According to r2SCAN, CN3NbW3 (space group Amm2) has an e-ph coupling constant of 0.622 and an average distance an electron travels between collisions at room temperature of 5.350 nm.
At the PBE0 level, Al2AsPSe8 (space group C2) shows a calculated min. direct gap of 2.247 eV.
At the r2SCAN level, ordered In0.8Al0.2Sb (space group Imm2) shows a cell length a of 4.589 Å, a length of lattice vector b of 22.90 Å, a length of lattice vector c of 6.461 Å, a density of 5.356 g/cc, a mean NN distance of 2.771 Å and a mean nearest-neighbour (NN) distance of antimony for a coordination number of 4 of 2.805 Å.
At the HSE06 level, IrKS2 (space group P-3m1) shows a calculated Eg of 2.40 eV.